First-principles data

DFT (LDA) gives TiBr2Cl2 (C2) (remark: doubtful: it includes the strain energy of another functional's geometry) an energy of mixing from TiCl4 and TiBr4 in the C2/c structure of 3.266 meV/atom. DFT-HSE06 predicts that triclinic TiBrCl3 (P1, #1) (remark: doubtful: it includes the strain energy of another functional's geometry) has an energy of mixing from TiCl4 and TiBr4 in the C2/c structure of 1.273 meV/atom.